an isolated pair of neutral Sn and Ba atoms (lowest electronic state found, relative to the separate atoms) was studied in scalar-relativistic Hartree-Fock (remark: not checked against measurements), where its potential energy of interaction with the atoms 2.4 Å apart equals 2.734 eV, its potential energy of interaction with the atoms 2.6 Å apart equals 0.797 eV and its potential energy of interaction with the atoms 2.8 Å apart equals -0.382 eV.
Within ωB97M-V//r²SCAN+rVV10, SiMeCl3 adsorbed on amorphous HfO2 with 6.7 OH per nm² (coverage 0.84 per nm², reacted: split into SiCH3Cl2 (on O) and Cl (on Hf), 1 Si-Cl bond opened) (remark: not checked against measurements; one small patch, and a learned potential made the glass; other products may be lower) is found to have a reactive chemisorption energy, gas-phase reference (negative = exothermic) of -2.08 eV.
Within RPBE//rev-vdW-DF2, CH2N(a) → HCN(a) + H(a) on the Si-terminated (10-12) face of NbSi2 (remark: the surface itself rearranges) is found to have an activation barrier relative to the adsorbed reactant of 1.21 eV.
An O atom (bonded to 2 In and 2 Zn; 3.30 Å from the defect) at an O vacancy holding two H (charge +2; as one H on metal and a hydroxyl; the missing O was bonded to 3 In and 1 Zn; nearest metals Zn at 1.9 Å, In at 2.2 Å, In at 2.2 Å, In at 2.7 Å and Zn at 3.3 Å) in amorphous indium zinc oxide with an atomic In:Zn ratio of 1:1 was studied in DFT (r2SCAN) (remark: not checked against measurements; a learned potential made the glass; the structure isn't a minimum in HSE06; without the cell's charged background, about 0.2 eV higher per unit of positive charge; with the core hole its sign may differ), where its initial-state O 1s binding energy relative to the average for oxygen in the defect-free film equals 0.17 eV and its initial-state O 1s core-level shift (CLS) from the same atom's binding energy in the pristine structure equals 0.07 eV.
CH2C(CH)OH(a) → CH2C(CH)O(a) + H(a) on the Cu(111) facet was studied in r²SCAN+rVV10//rev-vdW-DF2 (remark: the same calculation in rev-vdW-DF2 missed its lab check), where its activation barrier relative to the adsorbed reactant equals 1.31 eV.
The reaction BuSH → SBu* + H* (by S-H scission, on the surface's metal atoms; BuSH = butanethiol) on Ru(0001)-(2×2)-O (0.25 ML, hcp sites) (1.01 nm² cell, gas at 10 Pa) was studied in transition-state theory on r²SCAN+rVV10 (remark: this method missed its lab check on sticking probabilities; with estimated vibrations), where its lg(r_net / s⁻¹) per site, competing pathways excluded, T = 150 °C equals 4.4, its lg(r_net / s⁻¹) per site, competing pathways excluded, T = 250 °C equals 4.4, its lg(r_net / s⁻¹) per site, competing pathways excluded, T = 350 °C equals 4.3 and its lg(r_net / s⁻¹) per site, competing pathways excluded, T = 450 °C equals 4.3.
An O atom (bonded to 2 In and 1 Ga at 1.87 to 2.36 Å) in non-crystalline In–Ga–Zn oxide with [In]:[Ga]:[Zn] = 3:1:2 (defect-free, quenched sample 3) was studied in DFT (r2SCAN) (remark: such values missed their lab check; a learned potential made the glass; the sign means little, as η is near 1), where its C_Q (e²qQ/h) of ¹⁷O equals 1.93 MHz and its quadrupolar asymmetry equals 0.90.
An O atom (bonded to 3 Ga; 3.35 Å from the defect) at interstitial H (charge -1; as a hydroxyl; nearest metals Ga at 2.4 Å, Ga at 2.7 Å, Ga at 2.8 Å, Ga at 2.9 Å and Ga at 3.1 Å) in amorphous Ga2O3 was studied in LAK on r²SCAN geometries (remark: such values missed their lab check; a learned potential made the glass; metals trap two of the electrons, and in HSE06 such forms are almost never as stable as charge +1), where its C_Q (e²qQ/h) of ¹⁷O equals 5.64 MHz.
Within r²SCAN + Boltzmann transport with a constant mean free path, Cu3Au-type Ni3Sn (r2SCAN structure) (remark: this method missed its lab check; the mean Hall coefficient's sign depends on the scattering that is assumed; the bands' parts of the mean Hall coefficient nearly cancel, so unequal scattering could change even its sign) is found to have a weak-field ordinary Hall coefficient at 295 K of 3.21 ×10⁻¹⁰ m³/C.
a single Cu adatom on Pd(111) was studied in r²SCAN+rVV10 (remark: this method missed its lab check on metal adatoms; the slab's magnetism may be an artefact), where its energy of adsorption from the free atom (negative for stable adsorption) equals -3.349 eV.
the reaction SiClOC(CH3)(CHC(CH3)(O))* → acac* + SiCl* on Si-terminated MnP-type RhSi(011) (axes b < a < c) (acac: acetylacetonate) was studied in rev-vdW-DF2 (remark: this method missed its lab check), where its activation barrier relative to the adsorbed reactant equals 1.35 eV.
Within r²SCAN+rVV10, the reaction Mg-O + H2O → Mg-OH + H-O of one molecule with one Mg-O bond in a-CaMgSi2O6 (at one 2.02 Å bond picked for a low transition state and for a low product, with the attacked Mg bonded to 5 O, and the leaving O to 1 Si, 1 Mg and 1 Ca at angles of 88° and 118° to the bond) (remark: a learned potential made the glass; other bonds change too; the attacked bond doesn't fully break; includes a lasting rearrangement of the glass) is found to have a zero-point energy correction to the transition-state energy relative to the free gas and the empty glass of 0.00 eV and a zero-point contribution to the energy of reaction (referenced to the isolated molecule and pristine glass) of 0.10 eV.
ZrTi2Ni9 (R-3m, #166) (r2SCAN structure) was studied in r²SCAN+SOC + Boltzmann transport with a constant mean free path (remark: the same calculation in r2SCAN missed its lab check; the mean Hall coefficient's sign depends on the scattering that is assumed; so anisotropic that a polycrystal's value can lie far from the mean), where its ordinary Hall coefficient R0 at 295 K in a weak field parallel to a (negative for electron-like carriers) equals -15.8 ×10⁻¹⁰ m³/C, its ordinary weak-field Hall coefficient at 295 K with the field along the c axis (negative for electron-like carriers) equals 22.1 ×10⁻¹⁰ m³/C and its low-field ordinary Hall constant at 295 K, averaged over field directions (positive if hole-like) equals -3.15 ×10⁻¹⁰ m³/C.
The reaction MoCl5 → MoCl4* + Cl* at a full inhibitor layer of N,N-dimethylaniline (bound by PhNMe2 → C8H10N* + ½ H2; 2.0 per nm²), less one molecule per cell, on clean Mo(110) (1.54 nm² cell) was studied in optB88-vdW//r²SCAN+rVV10 (remark: not checked against measurements; other bonds change too), where its reaction energy before product desorption, relative to the separated reactants equals -7.08 eV.
An In atom (neighbours O at 2.10, 2.12, 2.13 and 2.19 Å; H at 1.81 Å; nearest metal Zn at 3.11 Å; 1.81 Å from the defect) at interstitial H (charge -1; as H on metal; nearest metals In at 1.8 Å, Ga at 1.9 Å, Zn at 3.3 Å, In at 3.4 Å and In at 3.4 Å) in non-crystalline In–Ga–Zn oxide with [In]:[Ga]:[Zn] = 2:2:1 was studied in HSE06 ΔSCF on r²SCAN geometries (remark: not checked against measurements; a learned potential made the glass; usually not the lowest form at this charge; includes a lasting rearrangement of the glass; without the cell's charged background, about 0.2 eV higher per unit of positive charge), where its In 3d core-level binding energy shift relative to the In average in the defect-free film equals -0.15 eV.
an O vacancy near the interface of amorphous HfO2 on one-layer WS2 (1.1 Å into the amorphous HfO2 from interface 1, total charge +2, reaction: H in the O vacancy + H on a nearby anion → the vacancy + H2) was studied in HSE06+D3(BJ) (remark: one path at one site in one model; may include a change elsewhere in the stack; the reactants have a lower arrangement; not checked against measurements), where its barrier for the forward reaction equals 1.18 eV and its ΔE = E_final − E_initial equals -0.06 eV.